Calculated properties

HSE06 hybrid DFT gives strontium-site sodium (NaSr) in orthorhombic SrCuO₂ (1/8 substitution) an electronic DOS in a window of about ±0.4 eV centered on the Fermi energy of 0.129 states/eV per atom.
HISS gives a neutral ruthenium monovacancy (v_Ru) in V₅RuSi₂ (space group P4̄m2) (periodic cell with 32 atoms) an electronic DOS in a window of about ±0.4 eV centered on the Fermi energy of 0.410 states/eV per atom.
DFT (PBEsol) predicts that a neutral magnesium antisite on the platinum site (MgPt) in MgPtTe (space group F4̄3m) (periodic cell with 24 atoms) has an electronic DOS in a window of about ±0.4 eV centered on the Fermi energy of 0.294 states/eV per atom.
MS-PBEl gives Cu₂InO₄ (space group I4₁/a) an electronic DOS in a window of about ±0.4 eV centered on the Fermi energy of 0.260 states/eV per atom, a spin polarization P close to the Fermi level of 86.52 % and a maximum local spin moment of 0.325 μB.